DFT results

| formula | space group | system | method | remark | result |
|---|---|---|---|---|---|
| Hf3Zr3CN5 | Pmm2 | neutral O interstitial, 24-atom cell | HSE06 | - | N(E) within ~0.4 eV of EF 0.199 states/eV per atom |
| Ir₃Ru | I4/mmm | iridium-site platinum (site 2 of 2), sublattice concentration 1/24 | TM | - | N(E) within ~0.4 eV of EF 0.914 states/eV per atom |
| TiTa2VSi8 | C2 | neutral Si vacancy (next to 2 Si, 4 Ta and 2 Ti), 36-atom cell, from the pure elements | HSE06 | doubtful: it includes the strain energy of another functional's geometry | formation energy E_f -0.4 eV |
| TaMoNiAl | F-43m | (110) surface, 10.8 Å film | r2SCAN+rVV10 | - | WF 4.6 eV |
| CuPtBa | P-6m2 | neutral copper vacancy, pure-element reservoirs, 24-atom supercell | r2SCAN | - | formation energy E_f 0.4 eV |
| Sr4PSe2 | P21/m | Sb substituting for P, 1 in 4 | BLYP | - | N(E) within ~0.4 eV of EF 0.413 states/eV per atom |
| (010)-oriented FeN₂ surface | Pnnm | slab thickness = 6.8 Å | r2SCAN | - | γ_surf 2.0 J/m2 |
| KNaTaNbS6 | P1 | - | PBEsol | - | average distance from Ta to its 5 nearest neighbors 2.365 Å |
| SnGaMgN₃ | Cc | - | r2SCAN | - | lattice constant a 10.05 Å; b lattice parameter 5.798 Å; unit-cell parameter c 5.362 Å |
| (001)-oriented AuSrP surface | P2₁3 | slab thickness = 13.1 Å | r2SCAN+SOC | - | electron affinity 3.5 eV |
| (100)-oriented Ag₂CaGeS₄ surface | I222 | slab thickness = 6.8 Å | rev-vdW-DF2 | - | VBM depth below vacuum 5.9 eV |
| (010)-oriented ordered PbS₀.₄Se₀.₂Te₀.₄ surface | C2/m | slab thickness = 8.7 Å | GAM | - | calculated direct band gap 1.161 eV |
| (10-10)-oriented CoV₂BaO₈ surface | P-3 | slab thickness = 4.5 Å | LDA | - | VBM depth below vacuum 7.0 eV |
| MnZnCr4S8 | F-43m | - | r2SCAN | - | lattice constant a 10.04 Å |
| (010)-oriented ordered Ga₀.₂Al₀.₈P₀.₂As₀.₈ surface | Cm | slab thickness = 8.0 Å | GAM | - | VBM depth below vacuum 5.2 eV |
| (010)-oriented ordered Ga₀.₅Al₁.₅NP surface | Cm | slab thickness = 5.2 Å | PBEsol | - | γ_surf 0.8 J/m2 |
| infinite-layer CuSrO₂ | - | copper-site silicon, dopant: Si, 25% | PBEsol+DMFT | - | largest long-lived d-shell local moment in the paramagnetic state 0.966 μ_B; maximum instantaneous local moment of a d shell 0.991 μ_B |
| CuRh₂Sr₃ | R-3c | neutral rhodium self-interstitial, pure-element reservoirs, 24-atom supercell | LDA | doubtful: it includes the strain energy of another functional's geometry | formation energy E_f 0.8 eV |
| CrPSe₄ | P-1 | - | r2SCAN+rVV10 | - | lattice constant a 6.192 Å; b lattice parameter 6.892 Å; unit-cell parameter c 7.181 Å |
| Cu₃Ni | - | (001)-oriented slab, ~13 Å slab cut parallel to {10-10} of the hexagonal parent structure, with Fe occupying the outermost Cu sites | PBEsol | - | N(E) within ~0.2 eV of EF 0.620 states/eV per atom; spin polarization around the Fermi energy -39.89 %; maximum local spin moment 2.868 μ_B |
| SnAuHf₄N₂ | P-6m2 | neutral tin vacancy, calculated in a cell of 32 atoms | PBEsol | - | N(E) within ~0.4 eV of EF 0.461 states/eV per atom |
| Ga₂InTe₃ | - | neutral tellurium vacancy (site 2 of 6) in a sheet, calculated in a cell of 36 atoms | HSE06 | - | calculated largest energy gap near the Fermi level 1.881 eV; calculated occupied-unoccupied gap 1.881 eV |
| CuAg₃Co₃Ir | P-4m2 | neutral silver antisite on the iridium site, calculated in a cell of 32 atoms | r2SCAN | - | N(E) within ~0.4 eV of EF 0.632 states/eV per atom; spin polarization around the Fermi energy -59.67 %; total spin magnetic moment of the cell 25.98 μ_B; maximum local spin moment 2.076 μ_B |
| Al₂In₄PAs₅ | P3m1 | neutral aluminum antisite on the arsenic site (site 5 of 5), pure-element reservoirs, 36-atom supercell | PBEsol | - | formation energy E_f 2.5 eV |